First-principles data

U2NiHgSn2 (space group P-6m2, hexagonal) was studied in PET-OMat-S (machine-learned potential), where its lowest ω_opt(Γ) (< 0 if imaginary) equals 36.74 cm-1.